PtTe₂O₆F₂ in P-3, No. 147; N12 (remark: doubtful: it includes the strain energy of another functional's geometry); formation enthalpy -0.86 eV atom⁻¹
SrBi₂PbO₆ in R3, No. 146; GGA-PBEsol; formation enthalpy -1.53 eV atom⁻¹
PbGe₈Si₃ in P3m1, No. 156; HSE (remark: doubtful: it includes the strain energy of another functional's geometry); formation enthalpy 0.13 eV atom⁻¹
Co5Ni3Pd2 in Amm2; HSE (remark: doubtful: it includes the strain energy of another functional's geometry); formation enthalpy -0.10 eV atom⁻¹
CsKZn₂As₂ in P-3m1, No. 164; BLYP; formation enthalpy -0.62 eV atom⁻¹
Cu₂HgHfS₃Se in Cm, No. 8; GGA-PBEsol; formation enthalpy -0.60 eV atom⁻¹
Sn₂TiSe₃Te₃ in Cm, No. 8; DFT-LDA (remark: doubtful: it includes the strain energy of another functional's geometry); formation enthalpy -0.38 eV atom⁻¹
ZrRhAu in I4mm, No. 107; r²SCAN; formation enthalpy -0.73 eV atom⁻¹
YTiGe in P4/nmm, No. 129; r2SCAN+SOC (remark: doubtful: it includes the strain energy of another functional's geometry); formation enthalpy -0.80 eV atom⁻¹
Ti2Ag3 in I4/mmm; PET-OMat-S (machine-learned potential); formation enthalpy 0.08 eV atom⁻¹
SrCu3Ge4O12 in Im-3; vdW-DF2; formation enthalpy -1.56 eV atom⁻¹
V2WGe2 in P4/mbm; SOGGA; formation enthalpy -0.19 eV atom⁻¹
NiAs-type cobalt arsenide; PET-OMat-S (machine-learned potential); formation enthalpy -0.26 eV atom⁻¹ [experiment: CoAs (CoP type, Pnma): formation enthalpy = -13.6 kcal/mol (298 K)]
Sr₂BaNbO₆ in C2/m, No. 12; r²SCAN; formation enthalpy -2.86 eV atom⁻¹
Nb2InSn3 in Fdd2; r2SCAN+rVV10 (remark: doubtful: it includes the strain energy of another functional's geometry); formation enthalpy -0.12 eV atom⁻¹
MgPb₂ZnSe₄ in I-4, No. 82; WC (remark: doubtful: it includes the strain energy of another functional's geometry); formation enthalpy -0.57 eV atom⁻¹
CaTiPt₆ in P4/mmm, No. 123; rMS-RPBEl (remark: doubtful: it includes the strain energy of another functional's geometry); formation enthalpy -0.73 eV atom⁻¹
TaNbAl6 in Cmmm; r²SCAN; formation enthalpy -0.43 eV atom⁻¹
WCo4Al3 in I4/mmm; DFT-LDA (remark: doubtful: it includes the strain energy of another functional's geometry); formation enthalpy -0.46 eV atom⁻¹
Ru₂BC in P-6m2, No. 187; SevenNet-l3i5 (machine-learned potential); formation enthalpy 0.10 eV atom⁻¹
MgIrRuFeC in Pmmm; GGA-PBEsol (remark: not the ground state); formation enthalpy -0.02 eV atom⁻¹
HfFeMg4 in F-43m; r²SCAN (remark: not the ground state); formation enthalpy 0.46 eV atom⁻¹
NpOs₂Si₂ in I4/mmm, No. 139; DFT-LDA; formation enthalpy -0.29 eV atom⁻¹
Ag2AlTlS4 in I-4; r²SCAN; formation enthalpy -0.57 eV atom⁻¹
CuCN₂ (copper carbodiimide) in R-3m, No. 166; GGA-PBEsol; formation enthalpy 0.36 eV atom⁻¹
Fe₂Pd₉Bi in I4/mmm, No. 139, ordered I4/mmm structure with 56% unlike-atom pairs; SevenNet-l3i5 (machine-learned potential); formation enthalpy -0.14 eV atom⁻¹
V₆SnPb in Pm-3, No. 200; r²SCAN; formation enthalpy 0.03 eV atom⁻¹
SrCd₄Mg in P4/mmm, No. 123; r²SCAN; formation enthalpy -0.16 eV atom⁻¹
Ba5Ga5Al in P-6m2; PET-OMAD-S (machine-learned potential); formation enthalpy -0.37 eV atom⁻¹
Ba₂Mg₄Cu₂ZnCd in P4mm, No. 99; r²SCAN; formation enthalpy -0.09 eV atom⁻¹
YIr₂Ge₂ in P4/nmm, No. 129; PET-OMat-S (machine-learned potential); formation enthalpy -0.76 eV atom⁻¹
Ti2NbSb in Ama2; WC (remark: doubtful: it includes the strain energy of another functional's geometry); formation enthalpy -0.37 eV atom⁻¹